Formula & Space group & System & Functional & E(ε) − E(0) [meV/atom] & Mean in-plane stress σ$_{∥}$ (positive = tensile) [GPa] \\
\hline
HfPtSe3Te & P3m1 & +1.5% biaxial strain in the (0001) plane, other dimensions held & r2SCAN+D3(BJ) & 5.486 & 2.303 \\